First-principles data

When Ag₂C₃CuN₃S₃ (Cm) (+1.2% biaxial strain in the (001) plane) is calculated with HSE06, the calculated band gap is 3.23 eV.

We ran LDA on ordered ZnS₀.₂₅Se₀.₂₅Te₀.₅ (Amm2) and found that its calculated band gap is 0.85 eV.